First-principles data

With optB86b-vdW, we obtain for trigonal AuSe₂ (P3̄m1) an energy of formation of 0.00 eV per atom.
With r²SCAN+rVV10, we obtain for monoclinic NbAuMnS₄ (Cm) an energy of formation of -0.64 eV per atom.
With r²SCAN+rVV10, we obtain for Ge2Si3Se5 (P-1) an energy of formation of -0.34 eV per atom.
Calculations on cubic MoO (Pm3̄m) with r2SCAN meta-GGA yield an energy of formation of -1.39 eV per atom.
With r2SCAN meta-GGA, we obtain for monoclinic Zr₂HfC (Cm) (spin-unpolarized) an energy of formation of -0.54 eV per atom.
Calculations on tetragonal ZnFe₂MgGe₂ (P4/nmm) with r2SCAN meta-GGA yield an energy of formation of -0.08 eV per atom.
With r2SCAN meta-GGA, we obtain for orthorhombic Ti₂SiN₄ (Imma) an energy of formation of -1.45 eV per atom.
Calculations on Sr2CrTiO6 (P4/mmm) with r²SCAN+U yield an energy of formation of -3.04 eV per atom.
With DFT (PBEsol), we obtain for tetragonal Ga₅CrTi₂ (P4/mmm) an energy of formation of -0.37 eV per atom.
With r2SCAN meta-GGA, we obtain for trigonal MnZn₃PrN₄ (P3m1) an energy of formation of -0.41 eV per atom.
With r²SCAN+rVV10, we obtain for trigonal Bi₂B₉S₉ (P3̄m1) an energy of formation of -0.41 eV per atom.
Calculations on monoclinic Al₃LuO₆ (P2₁/c) (spin-unpolarized) with r2SCAN meta-GGA yield an energy of formation of -3.44 eV per atom.